orthorhombic AlBAs2 (I212121, No. 24) (-3% axial strain along [001] at fixed cross-section) was studied in HSE06@PBE, where its theoretical VBM–CBM gap equals 1.25 eV.